Within RPBE//r2SCAN+rVV10, the ligand transfer F* + Al(C2H5)3 → C2H5* + AlF(C2H5)2, which hands C2H5 to a top Al atom (originally bonded to 3 O and 3 F) on fluorinated α-Al2O3(0001) with 15.3×10¹⁴ F/cm² (1.37 nm² cell) (remark: r2SCAN+rVV10 missed its lab check on barriers; a surface atom is also pulled from its site; the product has a lower form) is found to have an overall barrier (largest rise from any state to a later one, desorption included) of 2.23 eV.

Within HSE06-D3(BJ)//r2SCAN+rVV10 with a ωB97M-V cluster correction, the etch step (*O)3Si(NH2) + HF(g) + HF(g) → (*O)2SiF(NH2) + *OH + HF(g) (HF breaking the Si-O back bond, with a second HF as the proton's relay) on α-cristobalite SiO2(101) with 4.9 NH2 per 100 Å² (1.63 nm² cell) (remark: r2SCAN+rVV10 missed its lab check on barriers; a better way to the gas may need less; a higher saddle may lie on the way; the surface is metastable, as it has a lower form) is found to have an overall barrier (largest rise from any state to a later one, desorption included) of 1.76 eV.

Within HSE06-D3(BJ)//r2SCAN+rVV10, the ligand transfer F* + Al(CH3)3 → CH3* + AlF(CH3)2, which hands CH3 to a top Hf atom (originally bonded to 5 F and 1 O) on amorphous HfO2 with 6.7 F per nm² (1.19 nm² cell) (remark: r2SCAN+rVV10 missed its lab check on barriers; a higher saddle may lie on the way; a lower path may exist; a more strongly bound state lies off this path; one patch of a glass that a learned potential made; the surface is metastable, as it has a lower form) is found to have an overall barrier (largest rise from any state to a later one, desorption included) of 1.68 eV.

Within r2SCAN+rVV10 on rescaled rev-vdW-DF2 geometries, N diffusion toward the surface at the Si-terminated (021) face of C49-phase TiSi2 (axes a < c < b, the most weakly bound atom of an adsorbed layer of 4.9 N atoms/nm² (4 per cell), with the others left on the surface, from its most stable site up to 2.37 Å deep to that on the surface) (remark: not checked against measurements; the real surface would probably be partly covered by its own adatoms) is found to have an overall barrier (without zero-point energy) of 0.73 eV.

The ligand transfer F* + HCl → Cl* + HF, which hands Cl to a top Hf atom (originally bonded to 6 F) on HfF4(-111) (1.78 nm² cell) was studied in ωB97M-V//r2SCAN+rVV10 (remark: r2SCAN+rVV10 missed its lab check on barriers; a more strongly bound state lies off this path; the barrier may be largely the molecule's release from another site), where its overall barrier (largest rise from any state to a later one, desorption included) equals 0.68 eV.

Within ωB97M-V//r2SCAN+rVV10, the reaction N-H* + Hf(OMe)4 → N-Hf(OMe)3* + MeOH (first ligand exchange) on β-Si3N4(0001) surface with 6.0 NH2/nm² and 6.0 NH/nm² (1.50 nm² cell) (remark: r2SCAN+rVV10 missed its lab check on barriers; the path ends above the lowest product, and the step's own rise may be far lower) is found to have an overall barrier (largest rise from any state to a later one, desorption included) of 1.35 eV.

The etch step *Zn + *OH + HI(g) → *Zn-I + H2O(g) (HI turning OH into H2O, with its I going to Zn) on OH-terminated a-InGaZnO4, 6.9 OH/nm² (1.16 nm² cell) was studied in r2SCAN+rVV10 (remark: not checked against measurements; a higher saddle may lie on the way; no saddle was found; one patch of a glass that a learned potential made; the barrier from the intact adsorbed state is unknown; the surface is metastable, as it has a lower form), where its overall barrier (largest rise from any state to a later one, desorption included) equals 0.29 eV.

Within RPBE//r2SCAN+rVV10, the etch step (*Si)(*SiH)2SiH + Br(g) → (*Si)(*SiH)2Si• + HBr(g) (Br• taking H) on H-covered Si(110) with one adatom bound to each topmost Si (1.25 nm² cell) (remark: r2SCAN+rVV10 missed its lab check on barriers; no saddle was found; semilocal DFT tends to lower or remove radicals' barriers) is found to have an overall barrier (largest rise from any state to a later one, desorption included) of 0.04 eV.

Within RPBE on rescaled rev-vdW-DF2 geometries, inward O diffusion at stepped Ru(10-15) (the most weakly bound atom of an adsorbed layer of 4.9 O atoms/nm² (5 per cell), with the others left on the surface, from its most stable site on the surface to that up to 2.15 Å deep) (remark: not checked against measurements) is found to have an overall barrier (without zero-point energy) of 2.16 eV.

Within ωB97M-V//r2SCAN+rVV10, the ligand transfer F* + Al(CH3)3 → CH3* + AlF(CH3)2, which hands CH3 to a top Zr atom (originally bonded to 6 F; already with 1 CH3 in place of as many F) on β-ZrF4(100) (1.54 nm² cell) (remark: r2SCAN+rVV10 missed its lab check on barriers; a lower path may exist; a more strongly bound state lies off this path; the product has a lower form) is found to have an overall barrier (largest rise from any state to a later one, desorption included) of 2.00 eV.

The reaction O-H* + In(acac)3 → O-In(acac)2* + Hacac (first ligand exchange) on hydroxylated rutile SnO2(110) with 4.7 terminal OH and 4.7 μ-OH per nm² (1.29 nm² cell) was studied in HSE06-D3(BJ)//r2SCAN+rVV10 (remark: r2SCAN+rVV10 missed its lab check on barriers; sensitive to the slab's thickness; the saddle may be that of another motion), where its overall barrier (largest rise from any state to a later one, desorption included) equals 0.81 eV.

Within RPBE//r2SCAN+rVV10, the ligand transfer F* + SiCl3(CH3) → Cl* + SiFCl2(CH3), which hands Cl to a top Ga atom (originally bonded to 5 F) on five-coordinate site of GaF3(01-12) (2.01 nm² cell) (remark: r2SCAN+rVV10 missed its lab check on barriers; a more strongly bound state lies off this path; the ligand ends on another atom) is found to have an overall barrier (largest rise from any state to a later one, desorption included) of 0.89 eV.

Within RPBE on rescaled rev-vdW-DF2 geometries, inward diffusion of C at the Al-terminated θ-CuAl2(001) surface (1.4 C atoms/nm², from its most stable site up to 2.15 Å deep to that 2.15 to 5 Å deep) (remark: not checked against measurements) is found to have an overall barrier (without zero-point energy) of 0.45 eV.

O diffusion into the Rh(111) surface (the most weakly bound atom of an adsorbed layer of 14.2 O atoms/nm² (8 per cell), with the others left on the surface, from its most stable site on the surface to that up to 2.15 Å deep) was studied in RPBE on rescaled rev-vdW-DF2 geometries (remark: not checked against measurements; the saddle leads to a state with a displaced host atom), where its overall barrier (without zero-point energy) equals 2.52 eV.

outward migration of boron at the Al/Rh-terminated (110) surface of RhAl (1.3 B atoms/nm², from its most stable site 2.15 to 4.3 Å deep to that up to 2.15 Å deep) was studied in BEEF-vdW on rescaled rev-vdW-DF2 geometries (remark: not checked against measurements), where its overall barrier (without zero-point energy) equals 0.55 eV.

outward migration of nitrogen at the Ni/Si-terminated (010) surface of NiSi (axes b < a < c, the most weakly bound atom of an adsorbed layer of 10.4 N atoms/nm² (6 per cell), with the others left on the surface, from its most stable site up to 2.15 Å deep to that on the surface) was studied in BEEF-vdW on rescaled rev-vdW-DF2 geometries (remark: not checked against measurements; a host atom moved far off its site; metastable, as a structure with a displaced host atom lies lower; a lower route may have been missed; a lower minimum on the inner side makes the barrier from there higher; the saddle leads to a state with a displaced host atom), where its overall barrier (without zero-point energy) equals 0.64 eV.